First-principles data

Calculations on HgZnCd4S3Te3 in Cm with PET-OMAD-S (machine-learned potential) yield a formation energy per atom of -0.41 eV atom⁻¹.
With HISS, we obtain for a (001) film of IrBaAs2 (about 11 Å thick (on the ordered crystal's own axes), with Ru for the outermost Ir) a computed energy gap of 0.00 eV.
With r2SCAN meta-GGA, we obtain for the (10-10) surface of FePt2 in P63/mmc (14.9 Å film) a work function φ of 4.53 eV.
Calculations on V_Sb^{0} (site 3 of 4) in a sheet of ordered Sb2S0.5Te2.5 (20-atom cell, from the pure elements) with PET-OMat-S (machine-learned potential) yield an E_f of 2.01 eV.